Calculated properties

* pristine Ir(111), adsorbed product of the step WCl5 → WCl4* + Cl*, surface coverage 0.98 nm⁻²: r2SCAN on r2SCAN+rVV10 geometries (remark: the product may have lower forms) post-adsorption work function φ 5.34 eV
* pristine Pt(111), adsorbed product of the step ZnEt* → Zn* + Et* (earlier: ZnEt2 dissociates at its bond to Et), surface coverage 0.94 nm⁻²: r2SCAN on r2SCAN+rVV10 geometries (remark: the program warned about the relaxation's electronic state; the product may have lower forms) post-adsorption work function φ 4.63 eV
* pristine Ta(110), reacted XeF2 (split into Xe (with no bond to the surface) and 2 × F (on Ta)), surface coverage 0.81 nm⁻²: r2SCAN on r2SCAN+rVV10 geometries (remark: other products may be lower) post-adsorption work function φ 4.51 eV
* pristine W(110), intact adsorbed Ta(NMe2)5, surface coverage 0.88 nm⁻²: r2SCAN on r2SCAN+rVV10 geometries (remark: partly dissociated, with a bond stretched by over 18%; at best metastable, as a reacted form is lower) post-adsorption work function φ 3.07 eV
* pristine Cu(110), adsorbed product of the step AlMe3 → AlMe2* + Me*, surface coverage 0.93 nm⁻²: r2SCAN on r2SCAN+rVV10 geometries (remark: the product may have lower forms) post-adsorption work function φ 4.11 eV
* clean C54 TiSi2(001) surface, reacted InCl3 (split into In (on Si) and 3 × Cl (on Ti)), surface coverage 0.64 nm⁻²: r2SCAN on r2SCAN+rVV10 geometries (remark: the thin slab distorts; the surface is metastable, as it has a lower form; other products may be lower) post-adsorption work function φ 4.33 eV
* bare Mo(110), intact adsorbed Mo(NMe2)4, coverage 0.89 per nm²: r2SCAN on r2SCAN+rVV10 geometries (remark: partly dissociated, with a bond stretched by over 18%) post-adsorption work function φ 2.90 eV
* Si-terminated bare CoSi2(111) surface (outermost trilayer Si-Co-Si), intact adsorbed MoF6, surface coverage 0.91 nm⁻²: r2SCAN on r2SCAN+rVV10 geometries (remark: partly dissociated, with a bond stretched by over 18%; at best metastable, as a reacted form is lower) post-adsorption work function φ 5.84 eV
* pristine Ti(0001), reacted SiMe3Cl (split into C3H7Si (on Ti), 2 × H (on Ti) and Cl (on Ti)), surface coverage 0.84 nm⁻²: r2SCAN on r2SCAN+rVV10 geometries (remark: other products may be lower) post-adsorption work function φ 3.81 eV
* bare NiSi(010), in the setting Pnma, whose b is the shortest axis, reacted SiMe3(NHSiMe3) (split into C3H9Si (on Si) and C3H10NSi (on Si)), coverage 0.44 per nm²: r2SCAN on r2SCAN+rVV10 geometries (remark: the thin slab distorts; the surface is metastable, as it has a lower form; other products may be lower) post-adsorption work function φ 4.30 eV
* pristine Ru(0001), intact adsorbed Ru(acac)3, surface coverage 0.63 nm⁻²: r2SCAN on r2SCAN+rVV10 geometries (remark: partly dissociated, with a bond stretched by over 18%) post-adsorption work function φ 3.54 eV
* NH-terminated TiN(111) (1 ML of NH on the sites of the next N layer), reacted O3 (split into HO2 (with H from the slab, on Ti) and O (on Ti)), surface coverage 1.08 nm⁻²: r2SCAN on r2SCAN+rVV10 geometries (remark: an idealized termination; other products may be lower) post-adsorption work function φ 4.93 eV